Calculated properties

Formula & Symmetry & System & Functional & Result \\
\hline
LiZn$_2$AlTe$_4$ & Pnma, orthorhombic & antimony replacing tellurium & r²SCAN+rVV10, against HSE06's band edges & donor level below the CBM 2.31 eV; acceptor level position above E$_v$ 1.05 eV; deepest defect level measured from the nearest band edge 1.05 eV \\
BiSb$_3$Se$_6$ & Pmc2$_1$, orthorhombic & hydrogen at an interstitial site & r²SCAN+rVV10, against HSE06's band edges & donor level below the CBM 0.49 eV; interstitial hydrogen acceptor energy E$_A$ − E$_V$ 0.91 eV; deepest defect level measured from the nearest band edge 0.49 eV \\
Cs2NaSbCl6 double perovskite & - & interstitial H & r²SCAN+rVV10, against HSE06's band edges & donor level below the CBM 1.88 eV; acceptor level position above E$_v$ 2.01 eV; deepest defect level measured from the nearest band edge 1.88 eV \\
SrMg$_2$Bi$_2$ & P$\bar{3}$m1, trigonal & hydrogen at an interstitial site & r²SCAN, against HSE06's band edges & donor level below the CBM 0.80 eV; interstitial hydrogen acceptor energy E$_A$ − E$_V$ 0.26 eV; deepest defect level measured from the nearest band edge 0.26 eV \\